hexagonal intermetallic MnAuGa [P6_3/mmc] by PET-OMat-S (machine-learned potential) => G_VRH 29.61 GPa, VRH Young's modulus 80.58 GPa, elastic stiffness c11 167.6 GPa, elastic stiffness c12 109.6 GPa, elastic stiffness c13 53.16 GPa, elastic stiffness c33 128.6 GPa
rhombohedral intermetallic Ta2W4Mo [R-3m] by EAM (force field) => G_VRH 120.9 GPa, VRH Young's modulus 313.9 GPa, elastic stiffness c11 429.3 GPa, elastic stiffness c12 181.3 GPa, elastic stiffness c13 172.6 GPa, elastic stiffness c33 426.0 GPa
tetragonal Li2BaAsP [I4mm] by PET-OMat-S (machine-learned potential) => G_VRH 31.91 GPa, VRH Young's modulus 77.33 GPa, elastic stiffness c11 88.51 GPa, elastic stiffness c12 35.11 GPa, elastic stiffness c13 13.50 GPa, elastic stiffness c33 101.3 GPa
trigonal TlHgInCl6 (thallium mercury indium chloride) [P312] by PET-MAD-S 1.6 (machine-learned potential) => G_VRH 4.55 GPa, VRH Young's modulus 12.54 GPa, elastic stiffness c11 33.76 GPa, elastic stiffness c12 22.26 GPa, elastic stiffness c13 12.95 GPa, elastic stiffness c33 14.67 GPa
orthorhombic Ag2Te (silver telluride) [P2_12_12_1] by r2SCAN => G_VRH 16.33 GPa, VRH Young's modulus 44.64 GPa, Poisson's ratio νH in the Hill approximation 0.366, polycrystalline longitudinal elastic wave velocity vl 3.081 km s⁻¹, polycrystalline transverse sound velocity 1.414 km s⁻¹
cubic Mg3GaC (magnesium gallium carbide) [Pm-3m] by SevenNet-l3i5 (machine-learned potential) => G_VRH 30.44 GPa, VRH Young's modulus 78.95 GPa, elastic stiffness c11 114.4 GPa, elastic stiffness c12 39.99 GPa, elastic stiffness c44 26.60 GPa, Poisson's ratio νH in the Hill approximation 0.297
Li2NbSbO6 [R-3] by SevenNet-0 (machine-learned potential) => G_VRH 83.24 GPa, VRH Young's modulus 205.3 GPa, elastic stiffness c11 230.2 GPa, elastic stiffness c12 52.92 GPa, elastic stiffness c13 90.25 GPa, elastic stiffness c33 232.1 GPa
cubic Ti3GaB (titanium gallium boride) [Pm-3m] by PBEsol => G_VRH 101.6 GPa, VRH Young's modulus 244.9 GPa, elastic stiffness c11 333.0 GPa, elastic stiffness c12 40.97 GPa, elastic stiffness c44 79.46 GPa, Poisson's ratio νH in the Hill approximation 0.205
Au2AgIn2Sn [P-4m2] by PET-OMAD-S (machine-learned potential) => G_VRH 7.27 GPa, VRH Young's modulus 21.12 GPa, elastic stiffness c11 91.59 GPa, elastic stiffness c12 62.62 GPa, elastic stiffness c13 67.45 GPa, elastic stiffness c33 87.97 GPa
hexagonal Ba2Ag2AsP [P-6m2] by PET-MAD-S 1.6 (machine-learned potential) => G_VRH 34.34 GPa, VRH Young's modulus 84.59 GPa, elastic stiffness c11 112.4 GPa, elastic stiffness c12 33.81 GPa, elastic stiffness c13 27.02 GPa, elastic stiffness c33 80.24 GPa
tetragonal MgZnCuInS4 [I-4] by PET-OMat-S (machine-learned potential) => G_VRH 25.70 GPa, VRH Young's modulus 67.94 GPa, frequency of the highest optical mode at Γ in the computed cell 339.2 cm^-1, alloy formation enthalpy from the I-42m parent compounds Mg2CuInS4 and Zn2CuInS4 0.925 meV per atom, Poisson's ratio νH in the Hill approximation 0.322, polycrystalline longitudinal elastic wave velocity vl 5.074 km s⁻¹
rhombohedral HgPbCl6 (mercury lead chloride) [R-3] by PBEsol => G_VRH 6.55 GPa, VRH Young's modulus 17.61 GPa, elastic stiffness c11 24.29 GPa, elastic stiffness c12 11.63 GPa, elastic stiffness c13 15.99 GPa
trigonal BaGaAs (barium gallium arsenide) [P3m1] by PET-OMAD-S (machine-learned potential) => G_VRH 19.66 GPa, VRH Young's modulus 51.17 GPa, elastic stiffness c11 68.76 GPa, elastic stiffness c12 26.43 GPa, elastic stiffness c13 35.45 GPa, elastic stiffness c33 54.99 GPa
trigonal intermetallic SrLaAg2Ga2 [P-3m1] by SevenNet-l3i5 (machine-learned potential) => G_VRH 17.88 GPa, VRH Young's modulus 47.27 GPa, elastic stiffness c11 94.81 GPa, elastic stiffness c12 48.37 GPa, elastic stiffness c13 31.04 GPa, elastic stiffness c33 40.23 GPa
trigonal TiTaSi3C5 [P3m1] by SevenNet-0 (machine-learned potential) => G_VRH 72.43 GPa, VRH Young's modulus 193.2 GPa, elastic stiffness c11 309.1 GPa, elastic stiffness c12 130.5 GPa, elastic stiffness c13 145.1 GPa, elastic stiffness c33 285.0 GPa
orthorhombic intermetallic IrPt2Fe [Pmmm] by HSE06 (remark: not the ground state; doubtful) => G_VRH 92.21 GPa, VRH Young's modulus 246.8 GPa, Poisson's ratio νH in the Hill approximation 0.338, polycrystalline longitudinal elastic wave velocity vl 4.551 km s⁻¹, polycrystalline transverse sound velocity 2.249 km s⁻¹, elastic Debye temperature θD 308.0 K
monoclinic GaSbTe3 [P2_1/m] by MACE-MPA-0 (machine-learned potential) => G_VRH 8.59 GPa, VRH Young's modulus 22.78 GPa, Poisson's ratio νH in the Hill approximation 0.326, polycrystalline longitudinal elastic wave velocity vl 2.393 km s⁻¹, polycrystalline transverse sound velocity 1.215 km s⁻¹, elastic Debye temperature θD 126.7 K
orthorhombic intermetallic ZrPtPdAu [Pmmm] by MACE-MPA-0 (machine-learned potential) (remark: doubtful: the cell is unstable against strain in DFT) => G_VRH 57.92 GPa, VRH Young's modulus 157.5 GPa, Poisson's ratio νH in the Hill approximation 0.359, polycrystalline longitudinal elastic wave velocity vl 4.299 km s⁻¹, polycrystalline transverse sound velocity 2.013 km s⁻¹, elastic Debye temperature θD 261.8 K
rhombohedral intermetallic Ag4CaBi2 [R-3m] by PET-OMat-S (machine-learned potential) => G_VRH 9.26 GPa, VRH Young's modulus 26.22 GPa, elastic stiffness c11 93.70 GPa, elastic stiffness c12 46.58 GPa, elastic stiffness c13 31.32 GPa, elastic stiffness c33 68.37 GPa
AgZn2AlTe4 [I-42m] by PET-OMat-S (machine-learned potential) => G_VRH 18.33 GPa, VRH Young's modulus 47.98 GPa, elastic stiffness c11 58.03 GPa, elastic stiffness c12 34.26 GPa, elastic stiffness c13 34.04 GPa, elastic stiffness c33 56.01 GPa
Sn5S3Te2 [C2/m] by PBEsol => G_VRH 27.54 GPa, VRH Young's modulus 70.03 GPa, Poisson's ratio νH in the Hill approximation 0.272, polycrystalline longitudinal elastic wave velocity vl 3.846 km s⁻¹, polycrystalline transverse sound velocity 2.154 km s⁻¹, elastic Debye temperature θD 239.6 K
rhombohedral intermetallic Hf2ZnGa3 [R-3m] by PET-MAD-S 1.6 (machine-learned potential) => G_VRH 79.32 GPa, VRH Young's modulus 191.9 GPa, elastic stiffness c11 205.4 GPa, elastic stiffness c12 44.56 GPa, elastic stiffness c13 65.03 GPa, elastic stiffness c33 237.4 GPa
Ga7P2AsSb4 [R3m] by PBEsol => G_VRH 34.25 GPa, VRH Young's modulus 86.26 GPa, elastic stiffness c11 107.8 GPa, elastic stiffness c12 39.02 GPa, elastic stiffness c13 29.80 GPa, elastic stiffness c33 125.0 GPa
tetragonal MgCuZn2Se4 (magnesium copper zinc selenide) [I-42m] by MACE-MPA-0 (machine-learned potential) => G_VRH 17.54 GPa, VRH Young's modulus 47.03 GPa, elastic stiffness c11 61.17 GPa, elastic stiffness c12 41.37 GPa, elastic stiffness c13 42.67 GPa, elastic stiffness c33 68.30 GPa
Ca2NbO3 [C2/m] by MACE-MPA-0 (machine-learned potential) => G_VRH 79.17 GPa, VRH Young's modulus 202.8 GPa, elastic stiffness c11 245.4 GPa, elastic stiffness c12 95.76 GPa, elastic stiffness c13 108.7 GPa, elastic stiffness c33 272.2 GPa
Na2LaBiSe4 [P2/m] by PET-OMat-S (machine-learned potential) => G_VRH 19.56 GPa, VRH Young's modulus 49.16 GPa, frequency of the highest optical mode at Γ in the computed cell 172.0 cm^-1, Poisson's ratio νH in the Hill approximation 0.257, polycrystalline longitudinal elastic wave velocity vl 3.390 km s⁻¹, polycrystalline transverse sound velocity 1.940 km s⁻¹
RuCu [Amm2] by SevenNet-l3i5 (machine-learned potential) => G_VRH 52.00 GPa, VRH Young's modulus 143.8 GPa, Poisson's ratio νH in the Hill approximation 0.383, polycrystalline longitudinal elastic wave velocity vl 5.120 km s⁻¹, polycrystalline transverse sound velocity 2.229 km s⁻¹, elastic Debye temperature θD 318.3 K
trigonal Al3In3P4As2 [P3m1] by PET-OMAD-S (machine-learned potential) => G_VRH 32.39 GPa, VRH Young's modulus 83.91 GPa, elastic stiffness c11 116.8 GPa, elastic stiffness c12 46.66 GPa, elastic stiffness c13 39.21 GPa, elastic stiffness c33 131.5 GPa
tetragonal NaBiF4 (sodium bismuth fluoride) [I4_1/amd] by SevenNet-l3i5 (machine-learned potential) => G_VRH 24.81 GPa, VRH Young's modulus 65.23 GPa, elastic stiffness c11 100.8 GPa, elastic stiffness c12 28.27 GPa, elastic stiffness c13 35.71 GPa, elastic stiffness c33 132.6 GPa
rhombohedral InGa2Se2 (indium gallium selenide) [R3m] by PET-OMat-S (machine-learned potential) => G_VRH 20.35 GPa, VRH Young's modulus 52.24 GPa, Poisson's ratio νH in the Hill approximation 0.283, polycrystalline longitudinal elastic wave velocity vl 3.441 km s⁻¹, polycrystalline transverse sound velocity 1.891 km s⁻¹, elastic Debye temperature θD 217.4 K
hexagonal MgRuAs (magnesium ruthenium arsenide) [P-62m] by MACE-MPA-0 (machine-learned potential) => G_VRH 46.70 GPa, VRH Young's modulus 125.4 GPa, elastic stiffness c11 223.8 GPa, elastic stiffness c12 107.0 GPa, elastic stiffness c13 96.67 GPa, elastic stiffness c33 165.1 GPa
rhombohedral RbIn2BiI6 (rubidium indium bismuth iodide) [R3] by PET-MAD-S 1.6 (machine-learned potential) => G_VRH 2.19 GPa, VRH Young's modulus 6.13 GPa, elastic stiffness c11 11.44 GPa, elastic stiffness c12 9.30 GPa, elastic stiffness c13 8.97 GPa, elastic stiffness c33 13.10 GPa